Relaxed structures from a DFT study of interstitial H in amorphous In-Ta oxide (In:Ta = 5:1)

They can include metastable forms and reference structures, such as a clean host or a free molecule. Learned potentials proposed many of the starting structures, and made any amorphous part.

A periodic cell (HIn50O100Ta10, charge +1), relaxed in r2SCAN:
161
Lattice="12.9351 0 0 0 12.9351 0 0 0 12.9351" pbc="T T T"
In 2.292 1.313 0.025
In 10.125 3.428 0.127
In 9.954 8.142 0.115
In 3.181 4.74 0.277
Ta 11.328 0.537 0.423
In 6.951 5.854 0.523
O 2.877 8.407 0.568
O 9.669 12.333 0.877
O 3.447 2.859 0.971
O 6.126 8.719 1.194
O 0.284 9.992 1.214
In 5.359 0.073 1.341
O 11.378 4.643 1.282
O 8.575 6.947 1.289
O 6.231 2.015 1.368
O 0.067 6.577 1.401
O 7.082 11.903 1.352
O 3.911 11.277 1.479
O 10.523 1.932 1.605
O 12.211 12.34 1.638
In 1.153 8.166 1.942
O 9.902 9.298 1.87
O 2.746 5.765 2.007
In 1.671 11.591 2.042
O 1.976 0.731 2.054
In 4.333 9.333 2.139
O 5.939 5.313 2.359
In 7.838 8.881 2.393
In 5.085 3.319 2.469
In 11.55 10.402 2.492
In 8.646 12.141 2.703
O 0.817 3.95 2.87
Ta 12.289 5.265 2.856
O 2.4 9.458 2.915
In 0.809 1.904 3.249
O 8.573 3.869 3.201
In 9.07 5.876 3.157
O 5.233 0.148 3.397
O 10.968 6.67 3.366
In 10.139 2.479 3.618
O 12.711 9.068 3.743
O 7.86 10.479 3.696
O 3.516 3.681 3.816
Ta 2.361 5.324 3.831
O 7.671 7.344 3.831
O 0.66 6.368 3.907
In 5.553 6.69 3.9
O 5.287 8.798 3.922
O 11.877 1.344 3.974
O 0.855 11.696 4.046
O 11.348 4.167 4.127
O 10.501 11.405 4.1
O 8.112 0.478 4.339
O 6.125 2.629 4.407
O 3.587 6.516 4.444
Ta 6.214 0.734 4.794
In 1.566 9.772 4.791
In 11.825 7.739 5.003
In 12.081 12.512 5.038
O 1.606 1.438 5.141
O 3.324 10.858 5.11
In 7.579 3.929 5.191
O 9.017 5.527 5.402
In 9.014 10.328 5.372
O 1.768 4.524 5.647
O 9.346 2.69 5.709
In 3.091 2.808 5.679
O 6.318 5.759 5.655
In 5.174 9.98 5.656
O 9.835 8.43 5.782
In 2.477 12.594 5.765
O 4.384 1.019 5.875
In 7.931 7.292 5.96
O 5.937 11.931 5.95
In 10.632 4.495 6.118
O 1.839 8.196 6.069
O 11.771 6.319 6.519
O 7.181 9.317 6.456
O 11.2 0.49 6.734
In 9.068 0.787 6.658
O 0.542 11.787 6.682
O 6.846 1.131 6.832
O 12.152 9.275 6.758
O 8.949 11.637 6.981
O 12.104 3.623 7.2
In 0.578 5.168 7.247
O 3.915 6.564 7.214
O 4.104 3.429 7.304
O 7.11 3.856 7.368
In 5.29 5.104 7.435
Ta 5.245 0.167 7.514
O 4.257 9.285 7.469
In 12.678 1.703 7.577
O 3.507 12.238 7.618
Ta 2.782 7.905 7.652
In 10.608 8.051 7.793
O 1.793 1.4 7.886
O 8.621 6.943 7.922
Ta 0.069 10.446 7.985
In 7.668 10.549 8.229
O 1.457 6.62 8.444
O 1.604 9.624 8.358
O 8.885 1.571 8.73
O 6.037 11.743 8.729
Ta 7.98 3.253 8.887
In 3.088 2.772 9.027
O 6.319 6.178 9.034
O 9.06 9.15 9.023
O 4.793 1.244 9.1
O 9.43 4.347 9.067
O 1.127 3.863 9.164
O 11.541 6.921 9.245
O 11.701 9.797 9.315
In 2.296 12.832 9.314
In 4.566 9.911 9.414
Ta 7.677 7.47 9.48
O 0.416 11.906 9.531
O 12.071 1.35 9.579
O 3.895 4.568 9.713
O 3.296 8.087 9.705
O 6.554 9.084 9.679
H 12.764 12.698 9.669
In 10.191 0.695 10.21
In 2.044 5.472 10.159
O 6.848 3.53 10.316
O 3.704 11.65 10.265
O 8.944 11.955 10.345
In 10.441 5.582 10.379
In 9.999 10.23 10.625
In 5.518 0.046 10.71
O 2.162 1.585 10.726
O 8.843 6.876 10.748
In 12.453 8.158 10.655
In 5.342 5.508 10.805
In 0.224 2.686 10.876
O 1.278 9.409 11.308
O 11.52 4.081 11.421
O 1.022 6.896 11.365
O 7.159 0.931 11.606
Ta 2.712 8.138 11.63
O 4.294 9.366 11.604
O 6.466 7.058 11.7
O 11.465 12.298 11.741
O 3.47 6.3 11.768
O 6.148 11.238 11.75
O 10.058 1.598 12.035
O 1.416 4.252 12.005
O 11.193 6.788 12.02
O 11.381 9.448 11.975
In 6.447 9.163 12.072
O 8.556 9.583 12.154
In 0.044 10.901 12.215
In 3.629 11.246 12.335
In 6.784 2.787 12.434
In 8.052 12.044 12.416
O 4.268 0.385 12.488
O 5.436 4.492 12.636
In 12.731 5.472 12.631
O 1.724 12.026 12.746
O 12.912 1.605 12.776
O 8.258 4.227 12.848

A periodic cell (HIn50O100Ta10, charge +1), relaxed in HSE06:
161
Lattice="12.9351 0 0 0 12.9351 0 0 0 12.9351" pbc="T T T"
In 2.278 1.304 0.027
In 10.135 3.441 0.143
In 9.957 8.146 0.111
In 3.162 4.726 0.244
Ta 11.332 0.55 0.438
In 6.968 5.843 0.505
O 2.849 8.409 0.568
O 3.442 2.856 0.924
O 9.634 12.385 0.884
O 6.132 8.763 1.207
O 6.193 2.038 1.346
O 11.394 4.661 1.283
O 8.579 6.94 1.284
O 0.268 9.993 1.25
O 7.053 11.947 1.334
In 5.331 0.097 1.355
O 0.1 6.572 1.4
O 3.896 11.27 1.485
O 10.543 1.957 1.619
O 12.167 12.327 1.64
O 9.924 9.286 1.863
O 1.961 0.728 2.043
O 2.789 5.702 2.003
In 1.14 8.179 1.952
In 4.331 9.341 2.15
In 1.676 11.592 2.05
O 5.947 5.316 2.338
In 7.863 8.863 2.374
In 5.081 3.336 2.455
In 11.55 10.397 2.531
In 8.604 12.158 2.682
O 0.823 3.932 2.873
Ta 12.32 5.265 2.855
O 2.401 9.438 2.924
O 8.622 3.881 3.219
In 9.09 5.88 3.154
In 0.844 1.898 3.27
O 5.232 0.177 3.407
O 10.988 6.655 3.372
In 10.195 2.496 3.621
O 7.904 10.466 3.656
O 3.527 3.634 3.811
Ta 2.384 5.289 3.811
O 7.684 7.338 3.814
O 12.705 9.048 3.771
O 0.7 6.349 3.883
In 5.567 6.682 3.881
O 5.259 8.779 3.931
O 11.916 1.345 3.985
O 0.829 11.671 4.009
O 11.382 4.174 4.131
O 10.526 11.396 4.129
O 8.092 0.44 4.34
O 6.16 2.627 4.414
O 3.623 6.444 4.447
Ta 6.215 0.74 4.806
In 1.558 9.778 4.788
In 11.797 7.737 5.02
In 12.099 12.512 5.037
O 1.675 1.414 5.13
O 3.309 10.865 5.103
In 7.618 3.915 5.183
In 9.025 10.339 5.344
O 9.033 5.522 5.409
O 1.782 4.495 5.625
O 6.345 5.755 5.627
O 9.375 2.664 5.699
In 3.122 2.805 5.692
In 5.139 9.974 5.653
O 9.818 8.438 5.786
In 2.495 12.586 5.79
O 4.422 1.048 5.911
In 7.934 7.288 5.936
O 5.902 11.922 5.948
In 10.652 4.497 6.108
O 1.883 8.223 6.076
O 7.159 9.305 6.408
O 11.793 6.301 6.5
O 0.561 11.705 6.63
O 11.233 0.479 6.742
In 9.096 0.766 6.67
O 6.874 1.09 6.846
O 12.112 9.255 6.783
O 8.931 11.616 6.966
O 12.126 3.621 7.172
In 0.596 5.158 7.202
O 4.066 3.491 7.335
O 7.115 3.844 7.348
O 3.975 6.606 7.253
In 5.321 5.113 7.389
Ta 5.263 0.153 7.527
O 4.238 9.317 7.486
In 12.665 1.72 7.619
O 3.51 12.254 7.626
Ta 2.793 7.909 7.663
In 10.563 8.088 7.805
O 1.777 1.406 7.9
O 8.566 6.977 7.91
Ta 0.054 10.43 7.983
In 7.621 10.494 8.154
O 1.492 6.574 8.406
O 1.552 9.569 8.38
O 8.94 1.579 8.722
O 6.046 11.72 8.719
Ta 8.031 3.258 8.853
In 3.068 2.776 9.04
O 9.473 4.363 9.003
O 9.025 9.164 9.026
O 4.789 1.226 9.104
O 6.302 6.143 9.051
O 1.103 3.847 9.182
O 11.511 6.972 9.239
O 11.673 9.84 9.319
In 2.303 12.844 9.316
In 4.559 9.91 9.434
Ta 7.644 7.45 9.485
O 0.424 11.929 9.455
O 12.069 1.367 9.604
H 12.769 12.699 9.641
O 3.283 8.103 9.718
O 6.523 9.056 9.659
O 3.839 4.517 9.837
In 10.21 0.715 10.244
In 2.004 5.465 10.155
O 6.951 3.499 10.299
In 10.451 5.591 10.348
O 3.696 11.649 10.272
O 8.986 11.993 10.433
In 12.434 8.192 10.648
In 9.955 10.225 10.627
In 5.491 0.037 10.726
O 2.149 1.575 10.735
O 8.822 6.821 10.714
In 5.284 5.565 10.811
In 0.218 2.698 10.899
O 1.004 6.917 11.325
O 1.251 9.421 11.335
O 11.5 4.108 11.423
O 7.103 0.947 11.619
Ta 2.684 8.15 11.636
O 4.273 9.379 11.622
O 6.459 7.075 11.701
O 6.181 11.234 11.72
O 3.44 6.321 11.783
O 11.504 12.328 11.773
O 1.377 4.286 12.009
O 11.184 6.813 12.002
O 11.361 9.467 11.961
O 10.064 1.615 12.057
In 6.444 9.176 12.085
O 8.553 9.515 12.136
In 0.015 10.894 12.269
In 3.596 11.242 12.345
In 6.782 2.808 12.42
In 8.032 12.114 12.418
O 4.248 0.354 12.502
O 5.454 4.511 12.6
In 12.705 5.503 12.624
O 12.91 1.626 12.791
O 1.706 12.009 12.767
O 8.262 4.209 12.884

A periodic cell (In50O100Ta10), relaxed in r2SCAN:
160
Lattice="12.9351 0 0 0 12.9351 0 0 0 12.9351" pbc="T T T"
In 2.313 1.33 0.043
In 9.974 8.183 0.1
In 10.144 3.454 0.169
In 3.213 4.734 0.266
Ta 11.362 0.583 0.478
In 6.97 5.875 0.534
O 2.884 8.397 0.574
O 9.724 12.324 0.934
O 3.481 2.86 0.977
O 0.249 10.079 1.114
O 6.135 8.734 1.186
O 11.393 4.686 1.307
O 8.598 6.97 1.295
In 5.382 0.078 1.357
O 6.261 2.022 1.396
O 0.114 6.597 1.418
O 7.118 11.925 1.351
O 3.937 11.293 1.47
O 10.53 1.968 1.66
O 12.255 12.431 1.73
In 1.094 8.278 1.884
O 9.909 9.318 1.859
O 2.794 5.728 2.007
In 1.621 11.624 2.022
O 2.003 0.746 2.075
In 4.317 9.337 2.118
O 5.972 5.324 2.371
In 7.845 8.896 2.389
In 11.536 10.472 2.432
In 5.112 3.333 2.48
In 8.654 12.168 2.729
O 0.826 3.957 2.891
Ta 12.315 5.293 2.883
O 2.371 9.542 2.878
O 8.591 3.887 3.224
In 9.098 5.894 3.165
In 0.816 1.905 3.274
O 5.283 0.129 3.417
O 10.993 6.699 3.388
In 10.159 2.494 3.668
O 12.711 9.098 3.675
O 7.877 10.488 3.701
O 3.548 3.691 3.822
Ta 2.386 5.34 3.825
O 7.69 7.361 3.839
O 0.688 6.381 3.923
In 5.582 6.7 3.91
O 5.278 8.809 3.899
O 11.896 1.369 4.044
O 11.359 4.195 4.141
O 10.515 11.418 4.105
O 0.859 11.72 4.085
O 8.134 0.49 4.37
O 6.141 2.629 4.431
O 3.618 6.526 4.437
Ta 6.234 0.734 4.83
In 1.557 9.786 4.785
In 11.853 7.803 5.013
O 3.312 10.865 5.145
In 12.084 12.512 5.077
O 1.642 1.454 5.157
In 7.6 3.933 5.209
O 9.037 5.538 5.41
In 9.049 10.334 5.367
O 1.811 4.538 5.646
In 5.169 9.988 5.635
O 9.362 2.704 5.744
In 3.123 2.821 5.675
O 6.342 5.753 5.663
O 9.854 8.444 5.799
In 2.467 12.602 5.811
O 4.399 1.016 5.892
In 7.963 7.294 5.974
O 1.904 8.179 6.017
O 5.943 11.922 5.979
In 10.658 4.53 6.137
O 7.173 9.299 6.422
O 11.81 6.347 6.509
In 9.069 0.789 6.704
O 12.203 9.321 6.722
O 0.561 11.829 6.742
O 11.192 0.484 6.77
O 6.858 1.121 6.852
O 8.938 11.629 6.983
O 12.148 3.627 7.156
In 0.608 5.172 7.24
O 3.956 6.555 7.217
O 4.109 3.416 7.324
O 7.126 3.843 7.388
In 5.311 5.084 7.448
Ta 5.223 0.171 7.546
O 4.295 9.28 7.464
In 12.657 1.704 7.631
Ta 2.81 7.905 7.621
O 3.493 12.275 7.675
In 10.686 8.089 7.805
O 1.765 1.365 7.942
O 8.654 6.942 7.931
Ta 0.141 10.483 8.057
In 7.614 10.524 8.166
O 1.669 9.585 8.301
O 1.492 6.627 8.426
O 6.027 11.731 8.745
O 8.898 1.562 8.774
Ta 7.998 3.24 8.912
In 3.093 2.733 9.044
O 6.348 6.166 9.038
O 9.018 9.165 8.988
O 4.865 1.278 9.118
O 9.441 4.341 9.087
O 1.163 3.877 9.158
O 11.569 6.866 9.242
O 11.662 9.658 9.228
In 4.545 9.935 9.411
In 2.13 12.78 9.392
Ta 7.694 7.476 9.473
O 12.007 1.588 9.599
O 0.41 11.659 9.642
O 3.925 4.532 9.737
O 3.332 8.077 9.704
O 6.535 9.069 9.673
In 2.084 5.477 10.142
In 10.29 0.703 10.266
O 6.875 3.542 10.346
O 3.694 11.681 10.274
In 10.448 5.583 10.397
O 9.017 11.988 10.404
In 12.465 8.136 10.649
In 9.983 10.204 10.566
In 5.532 0.055 10.727
O 8.871 6.909 10.748
O 2.157 1.585 10.753
In 5.381 5.488 10.808
In 0.242 2.726 10.908
O 1.31 9.376 11.294
O 1.048 6.882 11.356
O 11.529 4.12 11.471
O 7.173 0.936 11.634
Ta 2.745 8.13 11.622
O 4.303 9.385 11.612
O 6.483 7.057 11.707
O 3.503 6.294 11.762
O 6.18 11.251 11.757
O 11.492 12.388 11.805
O 11.404 9.501 11.908
O 1.436 4.264 12.015
O 11.217 6.826 12.034
In 0.101 10.989 11.975
O 10.056 1.621 12.097
In 6.458 9.172 12.058
O 8.568 9.588 12.137
In 3.647 11.271 12.339
In 8.103 12.062 12.428
O 4.296 0.407 12.504
In 6.819 2.791 12.46
O 5.463 4.495 12.655
In 12.755 5.496 12.65
O 1.74 12.066 12.722
O 12.933 1.665 12.839
O 8.277 4.249 12.87

A periodic cell (HIn50O100Ta10, charge -1), relaxed in r2SCAN:
161
Lattice="12.9351 0 0 0 12.9351 0 0 0 12.9351" pbc="T T T"
In 2.322 1.321 0.045
In 10.122 3.384 0.226
In 3.189 4.744 0.252
Ta 11.411 0.548 0.484
In 6.984 5.84 0.509
O 2.767 8.417 0.564
O 3.47 2.88 0.971
O 0.114 10.062 0.964
O 9.888 12.108 1.063
O 8.618 6.917 1.18
O 5.984 8.524 1.254
In 5.378 0.124 1.372
O 6.243 2.075 1.415
O 11.397 4.636 1.363
O 0.237 6.512 1.419
O 7.179 12.099 1.403
O 4.013 11.294 1.486
O 10.432 1.865 1.676
In 0.957 8.346 1.842
O 10.065 9.079 1.805
O 12.388 12.457 1.757
In 1.565 11.641 2.027
O 2.092 0.735 2.088
O 2.947 5.691 2.061
In 7.926 8.933 2.12
In 4.231 9.329 2.147
In 11.411 10.541 2.278
O 6.053 5.288 2.382
In 5.067 3.365 2.486
O 2.268 9.641 2.833
In 8.691 12.249 2.789
O 0.905 3.966 2.883
Ta 12.391 5.291 2.896
In 9.151 5.979 3.069
O 8.713 3.949 3.167
In 0.93 1.921 3.288
O 5.274 0.177 3.442
O 11.065 6.674 3.409
O 12.668 9.117 3.513
O 7.964 10.437 3.56
In 10.264 2.533 3.66
In 5.659 6.764 3.807
O 7.759 7.452 3.755
O 3.52 3.608 3.865
Ta 2.449 5.328 3.859
O 0.76 6.392 3.93
O 5.168 8.808 3.932
O 11.98 1.382 3.978
O 10.509 11.446 4.076
O 11.487 4.18 4.186
O 0.903 11.78 4.163
O 6.179 2.666 4.441
O 8.105 0.465 4.467
O 3.768 6.386 4.512
In 1.475 9.759 4.805
Ta 6.199 0.785 4.868
In 11.864 7.889 4.962
In 12.084 12.527 5.043
In 7.675 3.984 5.113
O 1.665 1.496 5.204
O 3.255 10.826 5.19
In 9.024 10.339 5.307
O 9.108 5.598 5.376
O 6.422 5.797 5.59
In 5.12 9.986 5.639
O 9.379 2.733 5.685
O 1.82 4.557 5.692
In 3.126 2.849 5.779
In 2.447 12.603 5.785
O 4.406 1.042 5.93
In 7.995 7.327 5.912
O 2.087 8.099 5.944
O 9.955 8.511 5.872
O 5.916 11.911 6.001
In 10.694 4.537 6.104
O 12.654 9.632 6.232
O 7.199 9.301 6.336
O 11.82 6.427 6.507
O 11.145 0.574 6.648
In 9.044 0.791 6.667
O 6.844 1.119 6.898
O 8.898 11.616 6.944
O 0.553 12.129 6.892
O 12.13 3.62 7.181
O 7.203 3.856 7.329
In 5.433 5.097 7.347
In 0.597 5.158 7.288
O 3.973 6.463 7.346
O 4.168 3.458 7.4
O 4.414 9.191 7.48
Ta 5.214 0.136 7.573
In 12.659 1.649 7.62
Ta 2.857 7.871 7.602
O 3.482 12.265 7.669
In 10.586 7.807 7.824
O 8.565 6.945 7.941
Ta 0.257 10.505 7.906
O 1.796 1.413 7.989
O 1.843 9.697 8.099
In 7.578 10.479 8.106
O 1.453 6.678 8.426
O 8.891 1.55 8.767
O 11.843 9.328 8.788
O 6.026 11.692 8.768
Ta 7.934 3.194 8.91
O 9.022 9.185 8.973
H 10.899 11.987 8.968
O 4.858 1.232 9.146
In 3.109 2.707 9.09
O 6.371 6.124 9.058
O 1.138 3.887 9.151
O 9.301 4.336 9.261
O 11.516 6.631 9.267
In 4.497 9.936 9.41
In 2.108 12.763 9.389
O 12 1.577 9.598
Ta 7.653 7.501 9.552
O 0.462 11.514 9.646
O 3.293 8.095 9.701
O 6.522 9.066 9.687
O 3.828 4.417 9.961
In 10.329 10.54 9.95
In 2.048 5.465 10.139
In 10.262 0.625 10.247
O 6.732 3.443 10.295
O 3.681 11.677 10.283
In 12.439 8.037 10.533
In 10.347 5.534 10.558
O 8.918 11.922 10.602
In 5.58 0.029 10.756
O 2.112 1.549 10.778
In 5.361 5.445 10.785
O 8.956 7.114 10.806
In 0.218 2.705 10.911
O 1.219 9.291 11.209
O 1.022 6.83 11.347
O 11.494 4.072 11.541
O 11.254 9.53 11.514
O 6.526 7.039 11.588
Ta 2.686 8.11 11.62
O 4.237 9.359 11.619
O 7.187 0.893 11.697
O 3.508 6.32 11.786
O 11.565 12.377 11.841
In 0.128 10.944 11.904
O 6.061 11.219 11.872
O 1.412 4.234 12.027
O 10.111 1.545 12.115
O 11.262 6.836 12.058
In 6.308 9.109 12.146
In 6.791 2.762 12.445
In 3.7 11.288 12.365
O 4.301 0.446 12.509
In 8.123 11.876 12.514
O 8.3 4.224 12.738
O 5.481 4.513 12.659
In 12.736 5.452 12.67
O 8.259 9.593 12.739
O 1.761 12.02 12.739
In 9.927 8.263 12.806
O 0.012 1.67 12.898

A periodic cell (HIn50O100Ta10, charge -1), relaxed in HSE06:
161
Lattice="12.9351 0 0 0 12.9351 0 0 0 12.9351" pbc="T T T"
In 2.318 1.305 0.043
In 10.143 3.398 0.225
In 3.171 4.731 0.223
Ta 11.4 0.55 0.496
In 7 5.817 0.505
O 2.745 8.407 0.552
O 3.461 2.877 0.933
O 0.099 10.064 0.977
O 9.85 12.166 1.064
O 8.61 6.919 1.19
O 5.978 8.572 1.273
In 5.37 0.125 1.383
O 6.213 2.079 1.403
O 11.413 4.655 1.356
O 0.238 6.525 1.42
O 7.155 12.09 1.402
O 4.019 11.293 1.482
O 10.466 1.901 1.684
In 0.957 8.358 1.832
O 10.062 9.105 1.785
O 12.357 12.442 1.761
O 2.939 5.643 2.04
In 1.54 11.643 2.027
O 2.057 0.73 2.072
In 7.928 8.92 2.115
In 4.234 9.353 2.171
In 11.421 10.527 2.314
O 6.038 5.3 2.364
In 5.062 3.381 2.457
O 2.265 9.646 2.821
In 8.667 12.236 2.78
O 0.896 3.952 2.887
Ta 12.405 5.295 2.89
In 9.159 5.987 3.076
O 8.736 3.971 3.193
In 0.939 1.916 3.298
O 5.283 0.196 3.449
O 11.072 6.665 3.418
O 12.673 9.091 3.518
O 8 10.417 3.549
In 10.287 2.547 3.66
O 3.536 3.587 3.845
Ta 2.457 5.299 3.834
In 5.667 6.755 3.814
O 7.761 7.443 3.757
O 0.78 6.367 3.919
O 5.152 8.794 3.95
O 11.997 1.388 3.991
O 10.527 11.435 4.091
O 0.883 11.761 4.145
O 11.498 4.189 4.18
O 6.213 2.664 4.447
O 8.104 0.441 4.457
O 3.779 6.345 4.48
In 1.473 9.753 4.798
Ta 6.212 0.793 4.871
In 11.859 7.884 4.971
In 12.09 12.537 5.045
In 7.699 3.978 5.123
O 1.732 1.476 5.175
O 3.241 10.826 5.185
In 9.034 10.34 5.302
O 9.113 5.598 5.4
O 6.437 5.787 5.587
In 5.099 9.986 5.642
O 9.398 2.723 5.677
O 1.836 4.529 5.667
In 3.163 2.843 5.76
In 2.443 12.588 5.792
O 4.447 1.065 5.949
In 7.995 7.324 5.908
O 2.144 8.116 5.938
O 9.956 8.514 5.874
O 5.893 11.902 5.994
In 10.713 4.549 6.087
O 12.672 9.587 6.231
O 7.201 9.295 6.318
O 11.829 6.426 6.507
O 11.163 0.578 6.661
In 9.06 0.783 6.678
O 6.869 1.08 6.896
O 8.894 11.607 6.931
O 0.559 12.08 6.854
O 12.14 3.632 7.166
O 7.197 3.842 7.335
In 0.625 5.141 7.252
In 5.445 5.091 7.342
O 4.127 3.497 7.408
O 4.058 6.521 7.352
O 4.409 9.232 7.494
Ta 5.222 0.12 7.57
Ta 2.884 7.877 7.599
In 12.628 1.677 7.668
O 3.479 12.288 7.662
In 10.575 7.826 7.821
O 8.548 6.981 7.94
Ta 0.261 10.486 7.895
O 1.754 1.403 8.012
O 1.826 9.659 8.107
In 7.566 10.46 8.073
O 1.512 6.627 8.38
O 8.915 1.569 8.768
O 11.82 9.351 8.775
O 6.035 11.677 8.754
Ta 7.959 3.206 8.911
O 9 9.208 8.986
H 10.888 12.009 8.989
O 4.857 1.218 9.139
In 3.089 2.704 9.087
O 6.386 6.091 9.084
O 1.134 3.877 9.156
O 9.314 4.359 9.254
O 11.505 6.68 9.267
In 4.505 9.932 9.432
In 2.109 12.761 9.391
O 11.979 1.61 9.63
Ta 7.639 7.493 9.558
O 0.47 11.514 9.615
O 3.282 8.107 9.704
O 6.504 9.038 9.685
In 10.307 10.556 9.946
O 3.809 4.393 10.004
In 2.036 5.456 10.128
In 10.262 0.636 10.276
O 6.776 3.414 10.299
O 3.68 11.674 10.283
In 10.361 5.558 10.539
In 12.421 8.067 10.538
O 8.94 11.945 10.646
In 5.556 0.029 10.762
O 2.105 1.543 10.783
In 5.337 5.458 10.793
O 8.939 7.098 10.802
In 0.217 2.71 10.937
O 1.195 9.294 11.225
O 1.011 6.839 11.305
O 11.486 4.107 11.544
O 11.237 9.55 11.501
O 6.512 7.039 11.61
Ta 2.666 8.11 11.615
O 4.22 9.356 11.628
O 7.145 0.881 11.721
O 3.486 6.322 11.779
O 6.055 11.203 11.845
In 0.117 10.945 11.922
O 11.579 12.385 11.86
O 1.382 4.261 12.024
O 10.121 1.561 12.13
O 11.255 6.868 12.052
In 6.293 9.104 12.165
In 6.797 2.756 12.446
In 3.697 11.281 12.37
O 4.29 0.423 12.521
In 8.093 11.875 12.518
O 5.495 4.51 12.641
In 12.724 5.487 12.664
O 8.243 9.584 12.741
O 1.76 11.997 12.748
O 8.301 4.195 12.785
In 9.92 8.285 12.802
O 0.007 1.667 12.897

A periodic cell (In50O100Ta10), relaxed in r2SCAN:
160
Lattice="12.9351 0 0 0 12.9351 0 0 0 12.9351" pbc="T T T"
In 9.949 8.184 0.029
In 2.325 1.326 0.08
In 10.155 3.436 0.231
In 3.216 4.744 0.307
Ta 11.399 0.576 0.512
In 6.988 5.863 0.544
O 2.864 8.415 0.604
O 3.493 2.865 1.007
O 0.19 10.082 1.049
O 9.785 12.266 0.983
O 6.123 8.701 1.192
O 8.604 6.962 1.283
In 5.408 0.067 1.377
O 6.269 2.024 1.425
O 11.399 4.686 1.359
O 7.157 11.934 1.366
O 0.203 6.55 1.462
O 3.978 11.29 1.483
O 10.526 1.941 1.701
O 9.895 9.292 1.803
O 12.306 12.442 1.782
In 1.045 8.326 1.877
O 2.031 0.734 2.119
O 2.876 5.712 2.082
In 4.279 9.331 2.131
In 1.583 11.624 2.058
O 6.017 5.304 2.399
In 7.847 8.894 2.376
In 11.485 10.486 2.377
In 5.104 3.327 2.514
In 8.668 12.18 2.763
O 0.861 3.955 2.925
Ta 12.357 5.293 2.922
O 2.318 9.609 2.893
O 8.639 3.897 3.232
In 9.128 5.906 3.161
In 0.853 1.903 3.322
O 5.304 0.116 3.441
O 11.019 6.695 3.417
O 12.678 9.071 3.562
In 10.202 2.497 3.703
O 7.902 10.469 3.701
O 3.548 3.654 3.878
Ta 2.417 5.327 3.888
In 5.613 6.697 3.906
O 7.729 7.374 3.853
O 5.258 8.794 3.894
O 0.713 6.372 3.986
O 11.926 1.366 4.078
O 10.509 11.412 4.099
O 11.406 4.19 4.184
O 0.862 11.737 4.175
O 8.135 0.467 4.422
O 6.167 2.623 4.455
O 3.687 6.457 4.525
In 1.466 9.75 4.844
Ta 6.233 0.732 4.863
In 11.873 7.837 5.009
In 12.066 12.495 5.107
O 1.649 1.47 5.215
In 7.637 3.935 5.207
O 3.257 10.814 5.202
O 9.078 5.554 5.429
In 9.057 10.335 5.378
In 5.131 9.972 5.633
O 1.824 4.536 5.712
O 6.382 5.748 5.666
O 9.375 2.708 5.754
In 3.131 2.819 5.754
In 2.45 12.586 5.81
O 4.405 1.005 5.915
O 9.937 8.482 5.899
In 7.978 7.286 5.993
O 2.02 8.106 5.998
O 5.93 11.892 6.01
In 10.687 4.524 6.152
O 12.565 9.586 6.328
O 7.181 9.272 6.382
O 11.812 6.402 6.558
In 9.047 0.785 6.728
O 11.148 0.493 6.769
O 6.857 1.097 6.884
O 0.564 12.077 6.905
O 8.924 11.61 7.005
O 12.155 3.612 7.19
In 0.616 5.158 7.312
O 3.971 6.497 7.329
O 4.155 3.407 7.386
O 7.174 3.831 7.399
In 5.37 5.065 7.439
O 4.348 9.239 7.486
Ta 5.207 0.146 7.572
In 12.683 1.651 7.613
Ta 2.842 7.884 7.636
O 3.479 12.269 7.695
In 10.602 7.898 7.861
O 1.8 1.413 8.001
O 8.607 6.902 7.977
Ta 0.178 10.5 7.972
In 7.56 10.485 8.121
O 1.723 9.625 8.226
O 1.472 6.662 8.469
O 8.905 1.566 8.807
O 6.01 11.697 8.769
Ta 7.978 3.223 8.96
O 8.966 9.139 8.973
O 11.673 9.52 8.951
O 4.879 1.251 9.147
In 3.113 2.72 9.102
O 6.369 6.11 9.081
O 1.158 3.896 9.195
O 9.39 4.34 9.224
O 11.573 6.75 9.292
In 4.518 9.948 9.426
In 2.092 12.769 9.403
O 12.044 1.567 9.602
Ta 7.659 7.465 9.558
O 3.334 8.09 9.736
O 6.508 9.044 9.684
O 0.396 11.587 9.667
O 3.891 4.486 9.852
In 2.085 5.48 10.178
In 10.32 0.719 10.294
O 3.673 11.685 10.297
O 6.808 3.488 10.369
O 9.062 12.001 10.423
In 10.427 5.556 10.52
In 9.961 10.186 10.472
In 12.508 8.098 10.585
In 5.552 0.053 10.759
O 2.149 1.566 10.795
In 5.379 5.458 10.836
O 8.951 7.02 10.794
In 0.256 2.721 10.929
O 1.311 9.352 11.272
O 1.064 6.873 11.394
O 11.545 4.094 11.537
O 6.54 7.056 11.649
Ta 2.755 8.13 11.645
O 4.306 9.392 11.645
O 7.204 0.919 11.671
O 11.41 9.497 11.737
O 3.532 6.311 11.812
O 6.196 11.255 11.781
O 11.531 12.406 11.843
In 0.122 10.987 11.93
O 10.08 1.607 12.142
O 1.453 4.259 12.055
O 11.264 6.83 12.083
In 6.448 9.181 12.079
O 8.564 9.625 12.112
In 3.649 11.284 12.365
In 8.15 12.034 12.446
O 4.314 0.415 12.528
In 6.83 2.777 12.489
O 5.487 4.507 12.697
In 12.775 5.481 12.694
O 8.304 4.249 12.841
O 1.742 12.06 12.759
O 0.017 1.674 12.888
